Calculated properties

pristine surface of amorphous Al2O3, Al atom (bonded to 3 C, and to O of the surface) of intact adsorbed AlMe3, coverage 0.90 per nm² | r2SCAN ΔSCF on r2SCAN+rVV10 geometries (remark: not checked against measurements; one small patch, and a learned potential made the glass; at best metastable, as a reacted form is lower) | core-level shift (CLS) of Al 2p3/2 relative to aluminum coordinated to 3 C in the free AlMe3 molecule: -0.33 eV | initial-state contribution to the Al 2p3/2 core-level binding-energy shift relative to Al bonded to 3 C in gaseous AlMe3: 0.57 eV | ΔBE_FS of Al 2p3/2 relative to Al bonded to 3 C in gaseous TMA: -0.90 eV